1. pristine NiO(100) surface, ligand transfer O* + SOCl2 → O-SOCl* + Cl*, which hands Cl to a top Ni atom (originally bonded to 5 O), 1.38 nm² cell: RPBE//r2SCAN+rVV10 (remark: not checked against measurements) energy of reaction, separated reactants to product -0.24 eV
2. aqueous-phase Si–Ge bond scission in the SiGe cluster model SiH₂(GeH₃)-GeH₃ by HF in the presence of HCl, 3 further explicit waters, etchant at 1 mol/L, its parts already together, direct path with no adduct: r2SCAN-D4/SMD//B3LYP-D4 (remark: this method missed its lab check) ΔG of the reactant complex vs. separated reactants (25 °C) 34.5 kJ/mol, ΔG(25 °C) for separated reactants → TS (Si–Ge cleavage with Si–F formation and 3 H transfers) 116.6 kJ/mol, Gibbs free energy of the product complex relative to the separated reactants at 25 °C -29.1 kJ/mol
3. the reaction cyclo[C(CH3)(SiCl2)CHCHCHCH]* → cyclo[C(CH3)(SiCl)CHCHCHCH]* + Cl* on Sc/Si-terminated ScSi(010) (axes c < a < b): harmonic transition-state theory on optB88-vdW//rev-vdW-DF2 (remark: the same calculation in rev-vdW-DF2 missed its lab check on barriers) lg(k_fwd/s⁻¹) at 200 °C 10.2, lg(k_fwd/s⁻¹) at 300 °C 10.8, lg(k_fwd/s⁻¹) at 400 °C 11.2
4. clean amorphous InGaZnO₄, Cl atom (bonded to Mo, and to In of the surface) of intact adsorbed MoO2Cl2, coverage 0.86 per nm²: r2SCAN ΔSCF on r2SCAN+rVV10 geometries (remark: not checked against measurements; one small patch, and a learned potential made the glass; partly dissociated, with a bond stretched by over 18%; at best metastable, as a reacted form is lower) ΔE_B(Cl 2p3/2) relative to Mo-bonded Cl in MoO₂Cl₂ gas -1.69 eV, Cl 2p3/2 CLS in the initial-state approximation, relative to Cl bonded to Mo in isolated MoO₂Cl₂ molecules -0.33 eV, Cl 2p3/2 final-state shift (screening part only) vs. Mo-bonded Cl in MoO₂Cl₂(g) -1.36 eV
5. bare (110) face of molybdenum, reaction BuSH → SBu* + H* (by S-H scission; BuSH = butanethiol), 1.12 nm² cell, gas at 10 Pa: transition-state theory on r2SCAN+rVV10 (remark: this method missed its lab check on sticking probabilities) base-10 logarithm of the per-site net rate in s⁻¹ at 150 °C, assuming no competing reactions 4.4, base-10 logarithm of the per-site net rate in s⁻¹ at 250 °C, assuming no competing reactions 4.4, base-10 logarithm of the per-site net rate in s⁻¹ at 350 °C, assuming no competing reactions 4.3, base-10 logarithm of the per-site net rate in s⁻¹ at 450 °C, assuming no competing reactions 4.3
6. otherwise H-terminated Si(110), reaction SiH3* + H* → SiH2* + H2(g) (elimination from an adsorbed fragment; the group's H leaves with the other site's H) at two bonded surface atoms (Ge-SiH3 and Ge-H), 1.25 nm² cell: RPBE//r2SCAN+rVV10 (remark: not checked against measurements; may be too high, as the path was followed without spin) E_a 2.08 eV
7. gas-phase DI channel e⁻ + Si₂H₄ → 2e⁻ + Si₂H₃⁺ + H, parent molecule: disilene: ωB97M-V//ωB97X-D3(BJ) (remark: not checked against measurements) reaction threshold energy from thermochemistry at 0 K 10.60 eV
8. elementary step CHCHO* + * → HCO* + CH* on Co(0001): rev-vdW-DF2 (remark: not checked against measurements) Δ_rE for separately adsorbed species 0.24 eV
9. TaN (P6̄m2), vacancy-mediated migration of W, on Ta's site, paired with a vacancy of Ta: RPBE on r2SCAN geometries (remark: not checked against measurements; activation energies built on it missed their lab check) migration barrier E_m (∥ [001]) 3.67 eV, E_m (3D), upper bound 3.84 eV, highest transition-state energy among the impurity hops, referenced to the ground-state impurity–vacancy complex 1.82 eV
10. one Bi atom on a substrate-free GaS single layer with an isolated S vacancy in the uppermost S plane: r2SCAN+rVV10 (remark: not checked against measurements; may not be converged) ΔE‡ for downward passage through the sheet, relative to the landing site on the upper face 4.53 eV, bottom-to-top penetration barrier (E_b) from the as-landed adsorbed state 2.20 eV
11. wurtzite GaN (P63mc), F on N's site next to a vacancy of Ga, net spin 1 μB at charge 0 and 0 μB at charge -1: HISS (remark: such barriers missed their lab check, and real ones can be far lower) classical electron trapping barrier from configuration-coordinate potential energy curves, defect charge 0 before capture 0.59 eV, Marcus electron-capture barrier, q = 0 0.64 eV, Marcus barrier for valence-band hole capture by the -1 charge state 0.52 eV
12. gas-phase reaction PH2(tBu) → PH3 + Me2C=CH2: ωB97M(2)//PBE0-D3(BJ) (remark: not checked against measurements) one-step enthalpic barrier at 298 K 290.2 kJ/mol
13. BPSG (Si₂₈B₆P₄O₇₅ model, Si:B:P = 14:3:2), reaction Si-O + NH3 → Si-NH2 + H-O of one molecule with one Si-O bond, at one 1.66 Å bond picked for a low transition state, with the attacked Si bonded to 4 O, and the leaving O to 1 P and 1 Si at an angle of 123° to the bond: PBE0-D3(BJ) on r2SCAN+rVV10 geometries (remark: barely checked against measurements; the glass is a bond-switching model; other bonds change too; probably about 0.2 eV too low, to judge by coupled cluster on molecules) activation energy relative to the molecule's lowest-energy state next to the bond 0.80 eV
14. (Nb, N)-codoped Pbcn HfO₂ with 6.25% of the cations replaced by Nb and 3.12% of the anions by N, stress-free, one quasi-random Hf30Nb2O62N2 cell: DFT-LDA (remark: not checked against measurements) pseudocubic short-axis length 4.876 Å, middle pseudocubic lattice parameter 5.139 Å, long-axis lattice parameter of the pseudocubic cell 5.647 Å
15. HfZrO₄ (Pc), F_{O} defect, polar orthorhombic phase, Hf and Zr in alternate (001) planes, charge 0, spin 1/2, on the O site with 1 Hf and 2 Zr at a mean 2.11 Å, about C1 symmetry, nucleus: F with 2 Zr at 2.20 to 2.30 Å, 1 Hf at 2.23 Å and 1 O at 2.47 Å, part of the defect, 2.2 Å from the atom with the most spin: DD-PBE0 on HSE06 geometries a_iso(¹⁹F) -2.96 MHz, anisotropic ¹⁹F hyperfine constant b (A∥ = a + 2b) 7.34 MHz, spin density integrated over the atom's Voronoi cell 0.017 electrons
16. tetragonal HfO₂ in P42/nmc with Gd at 6.25% and Ti at 3.12% of the cation sites and O vacancies at 1.56% of the O sites for charge neutrality, stress-free, one quasi-random Hf29Gd2TiO63 cell: r2SCAN meta-GGA (remark: not checked against measurements; the tetragonal cell is distorted, and is tetragonal only on average) ε_∞ (mean) 4.71
17. bixbyite In2O3 (Ia-3), Ru on In's site, in its lowest form at each charge: HSE06 hybrid DFT (remark: the supercell may bias an open shell's anisotropy; not checked against measurements) change in defect formation energy at -1.5% volumetric strain under hydrostatic deformation, charge state +1, Fermi level at the VBM -98 meV, change in defect formation energy at +1.5% volumetric strain under hydrostatic deformation, charge state +1, Fermi level at the VBM 94 meV, formation energy relative to the unstrained crystal at -2% biaxial strain in the (001) plane, most stable orientation, defect charge +1, Fermi energy at the valence band edge -122 meV, formation energy relative to the unstrained crystal at +2% biaxial strain in the (001) plane, most stable orientation, defect charge +1, Fermi energy at the valence band edge 123 meV, ΔE_form (-1% strain, uniaxial stress ∥ [110], q = +1, E_F at VBM, most stable orientation) -31 meV, ΔE_form (+1% strain, uniaxial stress ∥ [110], q = +1, E_F at VBM, most stable orientation) 18 meV
18. Ni₃Si (Pm3̄m): HSE06 hybrid DFT (remark: not checked against measurements; this method has a lower state, which isn't used) ballistic-limit conductance per cross-sectional area, current crossing the (001) plane 0.221 ×10¹⁵ S/m², ballistic-limit conductance per cross-sectional area, current crossing the (110) plane 0.233 ×10¹⁵ S/m², ballistic-limit conductance per cross-sectional area, current crossing the (111) plane 0.233 ×10¹⁵ S/m², direction-averaged specific Sharvin conductance 0.230 ×10¹⁵ S/m²
19. amorphous In-Ga mixed oxide with a molar In-to-Ga ratio of 1:1, In atom (bonded to 6 O at 2.07 to 2.41 Å), defect-free, quenched sample 1: HSE06 on r2SCAN geometries (remark: such values missed their lab check, which had only other elements; a learned potential made the glass; the sign means little, as η is near 1) C_Q(¹¹⁵In) 211 MHz
20. CoF₂ + O⁺ + 2e⁻ channel in the electron ionization of gas-phase CoOF₂: r2SCAN-D4//ωB97X-D3(BJ) (remark: not checked against measurements) reaction threshold energy from thermochemistry at 0 K 16.71 eV
21. lone Pb atom on a substrate-free pristine 1H-NbS₂ single layer: RPBE on rev-vdW-DF2 geometries (remark: the same calculation in r2SCAN+rVV10 missed its lab check) E_bind at the most favourable binding site, free-atom reference, positive when bound 3.34 eV, relative energy of the permeation transition state (reference: isolated atom) 2.52 eV
22. amorphous Al₂O₃ with 7.2 F atoms/nm²: r2SCAN ΔSCF on r2SCAN+rVV10 geometries (remark: its lab check passed, but had no case like this; one small patch, and a learned potential made the glass; the surface is metastable, as it has a lower form; its calibration, in a metal, may not carry over) Al 2p3/2 binding energy (interior line, about 5 Å deep, referenced to the vacuum level, calibrated to one measured line) 81.18 eV
23. Ca/Si co-substituted wurtzite AlN with cation-site fractions of 8.33% Ca and 8.33% Si, (0001) film at +3% biaxial strain, one quasi-random Al40Ca4Si4N48 cell: r2SCAN+rVV10 (remark: this method missed its lab check) ε_∞,⊥ 4.44, ε_∞ parallel to c 4.55
24. amorphous SiO2 with 4.1 OH per nm², reaction OH* + PhPO3H2 → C6H6O3P* + H2O (PhPO3H2 = phenylphosphonic acid), 1.45 nm² cell: r2SCAN+rVV10 (remark: not checked against measurements; one patch of a glass that a learned potential made; the slab has a lower form) adsorbed-product state energy with respect to the isolated reactants -1.32 eV, energy of the separated products relative to the separated reactants -0.62 eV, ΔE, separated reactants → separated products, annealed surface -0.92 eV, desorption energy of the gaseous by-product 0.70 eV
25. hydroxyl-covered monoclinic HfO₂(1̄11) with OH densities of 2.3 nm⁻² (terminal) and 2.3 nm⁻² (bridging), O atom (bonded to C, and to Hf of the surface; one of 2 alike) of intact adsorbed CO2, coverage 0.76 per nm²: r2SCAN ΔSCF on r2SCAN+rVV10 geometries (remark: its lab check passed, but had no case like this; at best metastable, as a reacted form is lower) O 1s core ionization energy (relative to the vacuum level of the surface with no adsorbate, calibrated using one experimental peak) 537.00 eV, ΔBE(O 1s) vs. the substrate peak 1.80 eV, O 1s CLS in the initial-state approximation, relative to the substrate peak 0.65 eV, final-state contribution to the O 1s core-level shift relative to the substrate peak 1.15 eV
26. amorphous mixed oxide of indium, gallium and zinc in the atomic proportions 4:1:1, O atom (bonded to 2 In and 1 Ga; 3.86 Å from the defect) at interstitial H (charge +1; as a hydroxyl; nearest metals In at 2.4 Å, In at 2.8 Å, In at 2.8 Å, In at 2.9 Å and Ga at 3.0 Å): LAK on r2SCAN geometries (remark: such values missed their lab check; a learned potential made the glass) ¹⁷O quadrupolar coupling constant C_Q 4.81 MHz
27. CaRh₂Ge₂ (I4/mmm): LAK (remark: not checked against measurements) resistivity–mean free path product for transport along a, constant-λ approximation 21.6 ×10⁻¹⁶ Ω m², (ρ₀λ)_c, constant mean free path 14.2 ×10⁻¹⁶ Ω m², product of bulk resistivity and electron mean free path, averaged over current directions, with constant mean free path 18.4 ×10⁻¹⁶ Ω m²
28. CH3CH2C adsorbed on Ir(111): optB88-vdW//rev-vdW-DF2 (remark: the same calculation in rev-vdW-DF2 missed its lab check) formation energy (reference species: CH₄(g), H₂(g)) 1.22 eV
29. reaction Ru(C2H5)Cp(CO)2* → RuCp(CO)2* + C2H5* on Ru(10-15): harmonic transition-state theory on rev-vdW-DF2 (remark: this method missed its lab check on barriers) lg(k_fwd/s⁻¹) at 200 °C 2.0, lg(k_fwd/s⁻¹) at 300 °C 4.1, lg(k_fwd/s⁻¹) at 400 °C 5.5, log10 k_b (s⁻¹ per site, unit coverages) at 300 °C -14.0, common logarithm of the reaction probability per molecule striking the surface from the gas at 300 °C 0.0
30. solid LaCl₃ (P63/m), etch reaction LaCl3(s) + 2 CH4(g) → LaCl(CH3)2(g) + 2 HCl(g): r2SCAN+rVV10 overall reaction energy per atom removed 9.07 eV
31. Si–O bond cleavage by HF in the low-k organosilicate cluster model Si(OSiH₃)(CH₃)₂-OSiH₃ in aqueous solution, 3 further explicit waters, etchant at 1 mol/L, associative path: r2SCAN-D4/SMD//B3LYP-D4 (remark: this method missed its lab check; the change with temperature is unreliable) log10 k (Eyring, per bond, k in s⁻¹, 80 °C, 1 M etchant) -1.0
32. gas-phase formation of NiH(CH₂CHCH₂) and CH₂CHCH₂SiH₂SiH₃ from Ni(CH₂CHCH₂)₂ and Si₂H₆ via ligand exchange: ωB97M-V//ωB97X-D3(BJ) Eckart tunneling correction factor for the highest transition state at 100 °C 1, Eckart tunneling correction factor for the highest transition state at 200 °C 1, Eckart tunneling correction factor for the highest transition state at 300 °C 1, Eckart tunneling correction factor for the highest transition state at 400 °C 1